Calculated properties

r²SCAN gives Ga$_{2}$GeO$_{5}$ (space group Pnma) a calculated E$_{gap}$ of 3.2 eV.
HSEsol predicts that Cu$_{12}$Hg$_{6}$Sn$_{5}$SiTe$_{24}$ (space group C2) has a calculated E$_{gap}$ of 0.5 eV.
G0W0 with spin-orbit coupling gives YAl$_{3}$C$_{3}$ (space group P6$_{3}$/mmc) a calculated E$_{gap}$ of 0.7 eV.
G0W0 with spin-orbit coupling predicts that Ba$_{2}$AuO$_{3}$ (space group C2/m) has a calculated E$_{gap}$ of 2.7 eV.
r²SCAN gives MgRhTl (space group Cmcm) a calculated E$_{gap}$ of 0.0 eV.
an optimally tuned hybrid predicts that TmHO (space group Pnma) (remark: 4f levels left out) has a calculated E$_{gap}$ of 5.0 eV.
HSE gives Pb$_{16}$HgZr$_{15}$O$_{48}$ (space group R3) a calculated E$_{gap}$ of 3.1 eV.
r2SCANh predicts that LiPbCu$_{15}$Zn$_{7}$Sn$_{8}$S$_{32}$ (space group P1) has a calculated E$_{gap}$ of 1.2 eV.
DD-RSH-CAM with spin-orbit coupling predicts that MgHgSi2N4 (space group I-4) has a calculated E$_{gap}$ of 3.1 eV.
G0W0 with spin-orbit coupling gives Li$_{2}$(NH$_{3}$)Te (space group P2$_{1}$/c) a calculated E$_{gap}$ of 4.3 eV.
G0W0 with spin-orbit coupling gives GaSb2SeS3Cl (space group P21/m) a calculated E$_{gap}$ of 2.4 eV.
HSE gives In$_{7}$Ga$_{16}$ReN$_{24}$ (space group Pm) a calculated E$_{gap}$ of 0.0 eV.
HSE gives InGa$_{15}$N$_{16}$ (space group I$\bar{4}$3m) a calculated E$_{gap}$ of 2.8 eV.
r2SCAN0 gives BaPd$_{7}$ClF$_{15}$ (space group R3) a calculated E$_{gap}$ of 3.9 eV.
HSE predicts that Ag$_{3}$Ga$_{3}$Te$_{2}$O$_{12}$ (space group Ia$\bar{3}$d) has a calculated E$_{gap}$ of 1.7 eV.
HSE predicts that Rb$_{2}$MgSnS$_{4}$ (space group I$\bar{4}$2m) has a calculated E$_{gap}$ of 3.6 eV.
r²SCAN predicts that Ruddlesden-Popper Ca$_{3}$Ru$_{2}$O$_{7}$ has a calculated E$_{gap}$ of 0.0 eV.
HSE predicts that Mo20FeSi42 (space group P2) has a calculated E$_{gap}$ of 0.2 eV.
r2SCAN+rVV10 predicts that AlB$_{3}$O$_{6}$ (space group C2/m) has a calculated E$_{gap}$ of 5.8 eV.
HSE predicts that Na2ZrSe3 (space group C2/m) has a calculated E$_{gap}$ of 2.1 eV.
HSE predicts that HgIn15O24 (space group P2/c) has a calculated E$_{gap}$ of 1.6 eV.
HSE predicts that LiGaTe2 (space group Pna21) has a calculated E$_{gap}$ of 2.4 eV. As measured, LiGaTe2 (chalcopyrite, I-42d) has a band gap of 2.31 eV.
HSE predicts that Mn$_{2}$O$_{3}$ (space group Pbcn) has a calculated E$_{gap}$ of 1.7 eV. When Mn2O3 (ζ, perovskite, P-1) is measured, the band gap is 0.45 eV (direct).
HSE gives CsSn$_{15}$Te$_{15}$I (space group P1) a calculated E$_{gap}$ of 0.6 eV.